aqueous [Ca(SO4)(H2O)5] (distorted pentagonal bipyramidal, singlet, ligand bound by 2 sulfuryl O; ligand, in any protonation state: sulfate) was studied in ωB97M-V/SMD//B3LYP-D4 with no outer waters, where its ε$_{HOMO}$ equals -9.798 eV, its E(LUMO) (may correspond to a diffuse state) equals 0.437 eV, its solvation energy ΔE$_{solv}$ in implicit solvent equals -356.2 kJ mol⁻¹ and its magnitude of the dipole moment equals 27.58 D.